Relaxed structures from a DFT study of CH2OH adsorbed on Ru(10-15) precovered with 5.9 C2H5 per nm²

They can include metastable forms and reference structures, such as a clean host or a free molecule. Learned potentials proposed many of the starting structures, and made any amorphous part.

A slab (C17H43ORu80), relaxed in rev-vdW-DF2 with the first 40 atoms held:
141
Lattice="12.5651 0 0 -1.1695 10.7792 0 0 0 25" pbc="T T F"
Ru 6.883 0.747 6
Ru 6.591 3.442 6
Ru 6.299 6.136 6
Ru 6.006 8.831 6
Ru 0.308 0.034 6.134
Ru 0.016 2.728 6.134
Ru -0.276 5.423 6.134
Ru -0.569 8.118 6.134
Ru 4.544 1.856 6.803
Ru 4.252 4.551 6.803
Ru 3.96 7.246 6.803
Ru 3.667 9.941 6.803
Ru 10.535 1.143 6.937
Ru 10.242 3.838 6.937
Ru 9.95 6.533 6.937
Ru 9.657 9.227 6.937
Ru 2.498 0.271 7.607
Ru 2.205 2.966 7.607
Ru 1.913 5.661 7.607
Ru 1.621 8.355 7.607
Ru 8.196 2.252 7.741
Ru 7.903 4.947 7.741
Ru 7.611 7.642 7.741
Ru 7.318 10.337 7.741
Ru 0.159 1.381 8.411
Ru -0.134 4.075 8.411
Ru -0.426 6.77 8.411
Ru -0.718 9.465 8.411
Ru 6.149 0.667 8.544
Ru 5.857 3.362 8.544
Ru 5.564 6.057 8.544
Ru 5.272 8.752 8.544
Ru 10.385 2.49 9.214
Ru 10.092 5.185 9.214
Ru 9.8 7.88 9.214
Ru 9.508 10.574 9.214
Ru 3.81 1.777 9.348
Ru 3.518 4.471 9.348
Ru 3.225 7.166 9.348
Ru 2.933 9.861 9.348
Ru 8.35 0.91 9.993
Ru 8.045 3.596 10
Ru 7.756 6.29 10.004
Ru 7.457 8.99 10.007
Ru 1.771 0.199 10.13
Ru 1.482 2.896 10.131
Ru 1.185 5.586 10.133
Ru 0.878 8.28 10.118
Ru 5.995 2.02 10.78
Ru 5.704 4.704 10.796
Ru 5.409 7.405 10.79
Ru 5.109 10.079 10.788
Ru 11.978 1.275 10.932
Ru 11.685 4.035 10.908
Ru 11.383 6.69 10.946
Ru 11.074 9.39 10.938
Ru 3.642 3.119 11.629
Ru 3.024 8.5 11.593
Ru 3.93 0.421 11.654
Ru 9.639 2.418 11.7
Ru 9.349 5.095 11.695
Ru 3.362 5.843 11.661
Ru 9.041 7.785 11.676
Ru 8.737 10.485 11.706
Ru 1.292 4.274 12.324
Ru 0.997 6.916 12.318
Ru 0.705 9.591 12.308
Ru 1.541 1.564 12.367
Ru 6.995 6.22 12.447
Ru 7.569 0.793 12.451
Ru 7.303 3.523 12.488
Ru 6.688 8.853 12.47
Ru 11.791 2.734 13.046
Ru 11.067 10.744 13.148
Ru 11.223 8.007 13.162
Ru 5.259 1.905 13.292
Ru 4.968 4.66 13.302
Ru 4.49 10.055 13.283
Ru 11.727 5.329 13.354
Ru 4.731 7.322 13.384
H 8.799 8.726 13.959
H 7.884 0.854 14.289
H 1.757 1.616 14.294
H 9.557 5.217 14.379
C 8.047 3.656 14.504
H 1.788 7.826 14.521
C 6.803 0.523 14.622
C 1.053 0.759 14.621
H 8.833 2.888 14.615
H 3.51 3.943 14.639
H 7.939 5.857 14.582
O 9.552 8.737 14.629
H 1.394 9.969 14.605
H 3.466 2.233 14.652
C 4.189 3.059 14.825
H -0.438 7.932 14.802
H 3.421 9.592 14.791
C 9.933 10.126 14.816
H 6.331 1.552 14.852
H 11.573 2.759 14.899
C 8.593 5.012 14.885
H 5.867 5.216 14.891
C 3.797 8.506 14.941
H 9.031 10.751 14.916
C 11.845 3.893 15.022
C -0.646 6.8 15.006
C 5.323 6.208 15.136
H 7.222 3.377 15.18
H 1.436 3.702 15.346
H 0.388 6.526 15.255
C 2.523 7.77 15.344
C 0.766 10.523 15.327
H 0.434 1.296 15.355
H 2.698 6.704 15.549
H 10.949 4.181 15.595
H 4.417 5.914 15.691
H 7.113 7.402 15.662
H 4.473 8.592 15.798
H 10.516 10.143 15.75
C 0.521 3.927 15.915
H 0.165 9.786 15.881
H 6.527 9.815 15.935
H 2.63 0.223 16.047
H 8.752 5.116 15.976
C 5.948 10.746 16.018
C 6.282 6.868 16.143
H 10.015 7.01 16.084
H 2.061 8.212 16.246
C 4.674 3.033 16.275
C 11.066 6.768 16.273
H 0.654 4.918 16.374
H 5.546 3.679 16.458
H 7.706 0.687 16.612
H 4.952 2.012 16.578
H 5.023 10.53 16.573
H 0.453 3.199 16.743
H 11.115 5.786 16.765
H 6.711 6.126 16.839
H 5.73 7.591 16.761
H 3.874 3.365 16.961
H 11.445 7.507 17.003

A slab (C17H43ORu80), relaxed in rev-vdW-DF2 with the first 40 atoms held:
141
Lattice="12.5651 0 0 -1.1695 10.7792 0 0 0 25" pbc="T T F"
Ru 6.883 0.747 6
Ru 6.591 3.442 6
Ru 6.299 6.136 6
Ru 6.006 8.831 6
Ru 0.308 0.034 6.134
Ru 0.016 2.728 6.134
Ru -0.276 5.423 6.134
Ru -0.569 8.118 6.134
Ru 4.544 1.856 6.803
Ru 4.252 4.551 6.803
Ru 3.96 7.246 6.803
Ru 3.667 9.941 6.803
Ru 10.535 1.143 6.937
Ru 10.242 3.838 6.937
Ru 9.95 6.533 6.937
Ru 9.657 9.227 6.937
Ru 2.498 0.271 7.607
Ru 2.205 2.966 7.607
Ru 1.913 5.661 7.607
Ru 1.621 8.355 7.607
Ru 8.196 2.252 7.741
Ru 7.903 4.947 7.741
Ru 7.611 7.642 7.741
Ru 7.318 10.337 7.741
Ru 0.159 1.381 8.411
Ru -0.134 4.075 8.411
Ru -0.426 6.77 8.411
Ru -0.718 9.465 8.411
Ru 6.149 0.667 8.544
Ru 5.857 3.362 8.544
Ru 5.564 6.057 8.544
Ru 5.272 8.752 8.544
Ru 10.385 2.49 9.214
Ru 10.092 5.185 9.214
Ru 9.8 7.88 9.214
Ru 9.508 10.574 9.214
Ru 3.81 1.777 9.348
Ru 3.518 4.471 9.348
Ru 3.225 7.166 9.348
Ru 2.933 9.861 9.348
Ru 8.353 0.914 9.993
Ru 8.04 3.586 10.015
Ru 7.756 6.295 10.003
Ru 7.455 8.984 10.002
Ru 1.777 0.196 10.116
Ru 1.484 2.894 10.129
Ru 1.183 5.587 10.138
Ru 0.884 8.273 10.123
Ru 5.99 2.013 10.765
Ru 5.698 4.696 10.798
Ru 5.401 7.416 10.8
Ru 5.117 10.083 10.786
Ru 11.977 1.28 10.929
Ru 11.69 4.029 10.914
Ru 11.387 6.684 10.946
Ru 11.072 9.386 10.943
Ru 3.948 0.425 11.646
Ru 3.646 3.123 11.629
Ru 3.032 8.508 11.59
Ru 9.651 2.404 11.706
Ru 9.335 5.077 11.717
Ru 3.358 5.84 11.658
Ru 9.044 7.792 11.675
Ru 8.73 10.485 11.705
Ru 1.56 1.56 12.329
Ru 1.304 4.264 12.327
Ru 0.994 6.908 12.327
Ru 0.686 9.605 12.324
Ru 6.972 6.214 12.45
Ru 7.584 0.817 12.453
Ru 7.304 3.58 12.488
Ru 6.698 8.874 12.464
Ru 11.822 2.709 13.06
Ru 11.061 10.722 13.117
Ru 11.206 7.978 13.16
Ru 5.271 1.932 13.293
Ru 4.962 4.672 13.326
Ru 4.498 10.083 13.279
Ru 11.762 5.317 13.365
Ru 4.689 7.32 13.387
H 9.449 4.999 13.793
C 8.349 4.745 13.998
H 8.778 8.687 13.97
H 1.15 10.181 14.117
H 1.984 1.147 14.179
C 1.451 0.135 14.335
H 7.912 0.91 14.275
H 7.945 5.765 14.277
H 1.682 8.112 14.512
C 6.832 0.56 14.611
H 3.22 2.368 14.586
O 9.528 8.778 14.639
H 3.664 4.005 14.706
C 9.819 10.195 14.744
H 8.88 10.769 14.739
C 4.121 2.963 14.807
H 3.446 9.677 14.794
H 6.367 1.586 14.863
H 11.787 2.683 14.898
H 5.892 5.133 14.932
H -0.597 7.915 14.873
C 3.767 8.562 14.907
C 11.942 3.853 15.01
C 11.807 6.769 15.027
H 8.955 2.97 15.101
C 5.416 6.172 15.127
H 1.532 3.74 15.339
C 8.363 3.883 15.271
H 6.348 6.75 15.278
H 2.529 6.8 15.342
C 2.443 7.894 15.282
H 0.257 6.555 15.392
H 7.349 3.572 15.56
H 11.027 4.072 15.583
H 10.337 10.319 15.704
H 9.752 6.56 15.787
H 4.451 8.591 15.765
C 1.34 0.063 15.865
C 0.613 3.945 15.908
H 6.544 9.789 15.861
C 5.994 10.735 15.984
H 8.801 4.429 16.126
H 0.639 0.821 16.245
C 10.785 6.616 16.155
H -0.188 9.853 16.186
H 2.32 0.236 16.345
C 4.565 2.725 16.25
H 2.063 8.258 16.256
H 4.689 1.647 16.438
H 0.715 4.943 16.358
H 3.749 5.473 16.393
H 5.516 3.217 16.502
C 4.692 6.033 16.467
H 7.785 0.639 16.588
H 5.076 10.526 16.553
H 0.565 3.221 16.743
H 10.995 5.713 16.748
H 10.824 7.474 16.849
H 4.46 7.011 16.909
H 3.808 3.092 16.968
H 5.331 5.503 17.194

A slab (C17H43ORu80), relaxed in rev-vdW-DF2 with the first 40 atoms held:
141
Lattice="12.5651 0 0 -1.1695 10.7792 0 0 0 25" pbc="T T F"
Ru 6.883 0.747 6
Ru 6.591 3.442 6
Ru 6.299 6.136 6
Ru 6.006 8.831 6
Ru 0.308 0.034 6.134
Ru 0.016 2.728 6.134
Ru -0.276 5.423 6.134
Ru -0.569 8.118 6.134
Ru 4.544 1.856 6.803
Ru 4.252 4.551 6.803
Ru 3.96 7.246 6.803
Ru 3.667 9.941 6.803
Ru 10.535 1.143 6.937
Ru 10.242 3.838 6.937
Ru 9.95 6.533 6.937
Ru 9.657 9.227 6.937
Ru 2.498 0.271 7.607
Ru 2.205 2.966 7.607
Ru 1.913 5.661 7.607
Ru 1.621 8.355 7.607
Ru 8.196 2.252 7.741
Ru 7.903 4.947 7.741
Ru 7.611 7.642 7.741
Ru 7.318 10.337 7.741
Ru 0.159 1.381 8.411
Ru -0.134 4.075 8.411
Ru -0.426 6.77 8.411
Ru -0.718 9.465 8.411
Ru 6.149 0.667 8.544
Ru 5.857 3.362 8.544
Ru 5.564 6.057 8.544
Ru 5.272 8.752 8.544
Ru 10.385 2.49 9.214
Ru 10.092 5.185 9.214
Ru 9.8 7.88 9.214
Ru 9.508 10.574 9.214
Ru 3.81 1.777 9.348
Ru 3.518 4.471 9.348
Ru 3.225 7.166 9.348
Ru 2.933 9.861 9.348
Ru 8.349 0.911 9.989
Ru 8.04 3.584 10.014
Ru 7.757 6.294 10.002
Ru 7.457 8.986 10.005
Ru 1.775 0.201 10.132
Ru 1.483 2.895 10.13
Ru 1.185 5.587 10.13
Ru 0.879 8.282 10.119
Ru 5.991 2.009 10.767
Ru 5.699 4.694 10.798
Ru 5.404 7.415 10.797
Ru 5.115 10.083 10.787
Ru 11.98 1.276 10.93
Ru 11.693 4.037 10.905
Ru 11.386 6.688 10.947
Ru 11.077 9.39 10.936
Ru 3.645 3.117 11.632
Ru 3.028 8.506 11.594
Ru 3.935 0.424 11.66
Ru 9.647 2.396 11.707
Ru 9.338 5.076 11.716
Ru 3.362 5.837 11.654
Ru 9.048 7.793 11.67
Ru 8.736 10.477 11.703
Ru 1.306 4.278 12.322
Ru 0.996 6.919 12.322
Ru 0.705 9.596 12.307
Ru 1.537 1.564 12.366
Ru 6.977 6.211 12.447
Ru 7.584 0.812 12.454
Ru 7.31 3.577 12.486
Ru 6.7 8.874 12.463
Ru 11.792 2.736 13.042
Ru 11.064 10.742 13.15
Ru 11.227 8.009 13.156
Ru 5.277 1.918 13.292
Ru 4.958 4.664 13.325
Ru 4.494 10.072 13.28
Ru 11.758 5.339 13.353
Ru 4.705 7.297 13.381
H 9.454 4.996 13.789
C 8.351 4.751 13.992
H 8.79 8.742 13.956
H 7.925 0.888 14.273
H 1.71 1.637 14.303
H 7.957 5.777 14.264
H 1.748 7.992 14.507
C 6.842 0.545 14.61
C 1.029 0.765 14.632
H 3.326 2.285 14.59
O 9.537 8.743 14.634
H 1.447 10.061 14.643
H 3.623 3.966 14.717
C 4.16 2.97 14.824
H -0.54 7.934 14.848
H 3.46 9.619 14.815
C 9.935 10.124 14.82
H 6.382 1.572 14.862
H 11.577 2.774 14.894
H 5.917 5.116 14.918
C 3.81 8.519 14.914
H 9.044 10.764 14.922
C 11.855 3.906 15.012
C -0.721 6.792 15.013
H 8.94 2.982 15.115
C 5.46 6.16 15.12
H 6.399 6.729 15.25
C 8.351 3.899 15.272
H 2.651 6.687 15.28
C 2.519 7.777 15.266
H 0.393 1.293 15.359
H 1.44 3.712 15.372
H 0.295 6.566 15.368
C 0.765 10.559 15.353
H 7.334 3.593 15.553
H 10.952 4.205 15.567
H 9.801 6.559 15.805
H 4.498 8.553 15.768
H 10.522 10.135 15.752
C 0.517 3.94 15.925
H 0.185 9.777 15.867
H 6.554 9.771 15.856
C 6.004 10.717 15.982
H 2.57 0.281 16.11
H 8.782 4.45 16.128
C 10.836 6.663 16.158
C 4.619 2.753 16.266
H 2.127 8.084 16.255
H 0.645 4.933 16.382
H 3.839 5.452 16.444
H 4.786 1.682 16.457
H 5.548 3.284 16.518
C 4.773 6.03 16.482
H 7.796 0.62 16.587
H 5.087 10.508 16.551
H 0.433 3.215 16.755
H 11.079 5.798 16.793
H 10.855 7.554 16.809
H 4.536 7.01 16.918
H 3.849 3.09 16.983
H 5.442 5.522 17.198

A slab (C17H43ORu80), relaxed in rev-vdW-DF2 with the first 40 atoms held:
141
Lattice="12.5651 0 0 -1.1695 10.7792 0 0 0 25" pbc="T T F"
Ru 6.883 0.747 6
Ru 6.591 3.442 6
Ru 6.299 6.136 6
Ru 6.006 8.831 6
Ru 0.308 0.034 6.134
Ru 0.016 2.728 6.134
Ru -0.276 5.423 6.134
Ru -0.569 8.118 6.134
Ru 4.544 1.856 6.803
Ru 4.252 4.551 6.803
Ru 3.96 7.246 6.803
Ru 3.667 9.941 6.803
Ru 10.535 1.143 6.937
Ru 10.242 3.838 6.937
Ru 9.95 6.533 6.937
Ru 9.657 9.227 6.937
Ru 2.498 0.271 7.607
Ru 2.205 2.966 7.607
Ru 1.913 5.661 7.607
Ru 1.621 8.355 7.607
Ru 8.196 2.252 7.741
Ru 7.903 4.947 7.741
Ru 7.611 7.642 7.741
Ru 7.318 10.337 7.741
Ru 0.159 1.381 8.411
Ru -0.134 4.075 8.411
Ru -0.426 6.77 8.411
Ru -0.718 9.465 8.411
Ru 6.149 0.667 8.544
Ru 5.857 3.362 8.544
Ru 5.564 6.057 8.544
Ru 5.272 8.752 8.544
Ru 10.385 2.49 9.214
Ru 10.092 5.185 9.214
Ru 9.8 7.88 9.214
Ru 9.508 10.574 9.214
Ru 3.81 1.777 9.348
Ru 3.518 4.471 9.348
Ru 3.225 7.166 9.348
Ru 2.933 9.861 9.348
Ru 8.351 0.919 10.008
Ru 8.046 3.591 10.007
Ru 7.758 6.297 10.021
Ru 7.459 8.97 10.013
Ru 1.771 0.191 10.124
Ru 1.457 2.885 10.095
Ru 1.199 5.569 10.12
Ru 0.901 8.283 10.118
Ru 5.402 7.395 10.739
Ru 5.98 2.024 10.803
Ru 5.697 4.7 10.804
Ru 5.134 10.079 10.776
Ru 11.967 1.305 10.914
Ru 11.686 4.006 10.913
Ru 11.386 6.686 10.927
Ru 11.1 9.399 10.946
Ru 3.932 0.47 11.642
Ru 3.601 3.125 11.601
Ru 9.668 2.428 11.717
Ru 9.344 5.097 11.71
Ru 3.37 5.821 11.661
Ru 9.073 7.793 11.702
Ru 3.083 8.479 11.663
Ru 8.743 10.47 11.734
Ru 1.572 1.535 12.322
Ru 0.983 6.932 12.313
Ru 0.738 9.639 12.308
Ru 7.558 0.818 12.445
Ru 1.218 4.269 12.398
Ru 7.285 3.48 12.466
Ru 6.93 6.211 12.503
Ru 6.693 8.949 12.492
Ru 11.52 5.378 13.145
Ru 11.268 8.078 13.091
Ru 11.871 2.559 13.151
Ru 4.367 10.065 13.222
Ru 11.121 10.67 13.168
Ru 5.094 4.622 13.292
Ru 4.651 7.342 13.342
Ru 5.242 1.891 13.386
H 8.839 10.43 13.743
C 7.739 10.142 13.972
H 8.49 0.381 14.259
H 7.445 6.101 14.335
H 2.565 6.605 14.275
H 2.164 2.566 14.432
C 1.17 5.151 14.35
O 1.57 6.555 14.388
C 6.604 5.375 14.703
H 9.618 6.455 14.733
H 7.927 3.607 14.768
H 3.948 4.165 14.778
C 4.24 3.054 14.904
H 9.795 4.71 14.897
H 0.184 5.159 14.872
C 10.353 5.656 14.92
H 5.231 10.372 14.882
H 1.824 4.559 15.01
H 11.155 8.367 15.018
C 11.416 9.488 14.971
C 5.892 0.615 15.099
H 8.389 8.382 15.077
H 3.035 1.262 15.246
C 11.913 2.237 15.24
C 2.919 2.35 15.213
H 1.014 9.257 15.16
H 6.802 1.195 15.344
C 7.832 9.312 15.263
H 6.086 6.024 15.419
C 4.172 7.638 15.427
H 0.044 1.431 15.521
C 7.354 4.274 15.451
H 3.4 8.427 15.463
H 10.563 9.906 15.54
H -0.171 3.177 15.575
H 6.836 9.032 15.636
H 10.106 1.088 15.663
H 9.846 2.836 15.659
H 5.123 8.133 15.704
C 0.161 9.648 15.74
H 4.878 3.061 15.8
C 10.565 2.05 15.929
H 6.657 3.631 16.008
H 0.36 10.707 15.96
H 8.342 9.865 16.072
H 2.498 2.671 16.187
H 8.075 4.687 16.178
H 2.997 10.563 16.183
C 11.026 5.851 16.278
H 11.735 6.695 16.294
C 5.081 0.365 16.371
H 2.817 6.189 16.383
H 4.523 5.717 16.478
C 3.839 6.579 16.485
H 11.579 4.955 16.601
H 0.14 9.107 16.705
H 4.787 1.301 16.865
H 10.674 2.069 17.03
H 10.268 6.052 17.058
H 4.514 10.57 17.096
H 3.902 7.026 17.495

A slab (C16H40Ru80), relaxed in rev-vdW-DF2 with the first 40 atoms held:
136
Lattice="12.5651 0 0 -1.1695 10.7792 0 0 0 25" pbc="T T F"
Ru 6.883 0.747 6
Ru 6.591 3.442 6
Ru 6.299 6.136 6
Ru 6.006 8.831 6
Ru 0.308 0.034 6.134
Ru 0.016 2.728 6.134
Ru -0.276 5.423 6.134
Ru -0.569 8.118 6.134
Ru 4.544 1.856 6.803
Ru 4.252 4.551 6.803
Ru 3.96 7.246 6.803
Ru 3.667 9.941 6.803
Ru 10.535 1.143 6.937
Ru 10.242 3.838 6.937
Ru 9.95 6.533 6.937
Ru 9.657 9.227 6.937
Ru 2.498 0.271 7.607
Ru 2.205 2.966 7.607
Ru 1.913 5.661 7.607
Ru 1.621 8.355 7.607
Ru 8.196 2.252 7.741
Ru 7.903 4.947 7.741
Ru 7.611 7.642 7.741
Ru 7.318 10.337 7.741
Ru 0.159 1.381 8.411
Ru -0.134 4.075 8.411
Ru -0.426 6.77 8.411
Ru -0.718 9.465 8.411
Ru 6.149 0.667 8.544
Ru 5.857 3.362 8.544
Ru 5.564 6.057 8.544
Ru 5.272 8.752 8.544
Ru 10.385 2.49 9.214
Ru 10.092 5.185 9.214
Ru 9.8 7.88 9.214
Ru 9.508 10.574 9.214
Ru 3.81 1.777 9.348
Ru 3.518 4.471 9.348
Ru 3.225 7.166 9.348
Ru 2.933 9.861 9.348
Ru 8.356 0.911 10
Ru 8.037 3.583 10.014
Ru 7.761 6.302 10.008
Ru 7.462 8.982 10.004
Ru 1.779 0.195 10.121
Ru 1.482 2.89 10.13
Ru 1.188 5.582 10.127
Ru 0.886 8.275 10.123
Ru 5.985 2.01 10.767
Ru 5.7 4.695 10.797
Ru 5.401 7.413 10.804
Ru 5.12 10.081 10.79
Ru 11.967 1.292 10.92
Ru 11.689 4.027 10.919
Ru 11.4 6.665 10.912
Ru 11.079 9.395 10.911
Ru 3.643 3.119 11.626
Ru 3.031 8.509 11.592
Ru 3.942 0.425 11.651
Ru 9.646 2.406 11.71
Ru 9.332 5.077 11.717
Ru 3.358 5.844 11.659
Ru 9.041 7.806 11.717
Ru 8.721 10.474 11.734
Ru 1.54 1.553 12.333
Ru 1.307 4.258 12.324
Ru 1.015 6.896 12.315
Ru 0.668 9.607 12.324
Ru 7.58 0.812 12.455
Ru 7.298 3.574 12.483
Ru 6.972 6.208 12.451
Ru 6.7 8.872 12.466
Ru 11.835 2.715 13.065
Ru 11.258 7.97 13.059
Ru 11.014 10.736 13.066
Ru 5.264 1.928 13.293
Ru 4.955 4.67 13.325
Ru 11.74 5.358 13.334
Ru 4.488 10.08 13.279
Ru 4.677 7.318 13.393
H 9.427 4.973 13.807
C 8.326 4.723 14.003
H 7.911 0.888 14.282
H 7.918 5.745 14.273
H 0.968 10.173 14.344
C 1.296 0.149 14.412
H 1.86 1.131 14.354
H 1.633 8.08 14.481
C 6.828 0.55 14.615
H 3.196 2.356 14.553
H 3.645 3.993 14.691
C 4.095 2.949 14.793
H -0.784 8.026 14.839
H 3.405 9.667 14.768
H 6.366 1.575 14.87
H 11.749 2.757 14.912
H 5.87 5.127 14.938
C 3.716 8.551 14.897
C 11.927 3.922 15.002
C 11.567 6.88 14.982
H 8.928 2.961 15.126
C 5.392 6.167 15.13
H 1.517 3.791 15.325
C 8.318 3.864 15.278
H 6.323 6.744 15.29
C 2.381 7.902 15.275
H 2.463 6.813 15.391
H 9.424 6.996 15.435
H 7.302 3.538 15.54
H -0.056 6.643 15.499
H 11.019 4.164 15.579
C 0.723 0.067 15.837
H 4.389 8.584 15.765
H 6.533 9.767 15.849
C 0.604 4.029 15.89
C 10.381 6.81 15.946
H -0.043 0.839 16.003
H -0.918 9.87 16.023
C 5.983 10.711 15.983
H 8.722 4.418 16.145
C 4.52 2.7 16.239
H 1.981 8.316 16.222
H 0.722 5.045 16.298
H 4.639 1.62 16.419
H 3.714 5.462 16.378
H 10.326 5.828 16.439
H 5.468 3.188 16.507
C 4.656 6.022 16.464
H 5.064 10.499 16.547
H 1.514 0.208 16.597
H 7.775 0.609 16.594
H 10.477 7.564 16.748
H 0.55 3.339 16.753
H 3.755 3.063 16.949
H 4.418 7 16.905
H 5.287 5.49 17.196
